Simulation summary

self-trapped holes (a peroxide at charge +2) in amorphous InGaZnO4 of low density (5.53 g/cm³), on atoms within a few Å of an O site at the top of the valence band, originally bonded to Zn at 1.89 Å, Zn at 1.91 Å, In at 2.13 Å by HISS (remark: a learned potential made the glass; not checked against measurements, and a related check on crystals missed; a single hole may be bound too weakly; one site in one model) → (2+/+) defect level below the bottom of the conduction band 2.33 eV, (+/0) defect level below the bottom of the conduction band 2.13 eV, (2+/+) defect level above the top of the valence band 0.96 eV, (+/0) defect level above the top of the valence band 1.16 eV
Pd5InAs [P4/mmm], r2SCAN structure by PBEsol → product of bulk resistivity and electron mean free path for current along a, with constant mean free path 39.8 ×10⁻¹⁶ Ω m², ρ₀λ product along c (constant mean free path approximation) 25.1 ×10⁻¹⁶ Ω m², ρλ (constant λ, from direction-averaged σ) 33.3 ×10⁻¹⁶ Ω m²
Si2N2O [Cmc21], titanium dopant on a silicon site (Ti_Si), q = 0 by r2SCAN (remark: such values missed their lab check; the frozen core may make Si's shifts 10 to 20% too large) → Si 2p BE(defective) − BE(pristine), initial state only, 2-atom mean for the lower-valued of 2 kinds of site at 3.0 Å from the defect centre -0.08 eV, initial-state ΔEB(Si 2p) w.r.t. perfect crystal (avg. of 2 atoms at r = 3.0 Å from defect center, higher-valued of 2 site types at this r) -0.03 eV, initial-state Si 2p BE shift vs. pristine bulk (one atom, 3.1 Å from defect center) -0.05 eV, Si 2p binding energy shift from the defect-free crystal in the initial-state approximation, for one atom 3.2 Å from the defect centre (lower value of 2 site types at this distance) -0.22 eV, initial-state Si 2p core-level shift (CLS, binding-energy scale) from pristine bulk for one atom in the shell 3.2 Å from the defect center, higher in value of the shell's 2 site classes -0.03 eV
Mn-doped polar orthorhombic ZrO2 (Pca2₁) with Mn on 6.25% of cation sites and charge-compensating vacancies on 3.12% of O sites, unstressed, one Zr30Mn2O62 SQS, uniform polarization inversion, polar → tetragonal → reversed polar by PBEsol (remark: not checked against measurements; probably an upper bound) → barrier height for polarization switching 27.0 meV per formula unit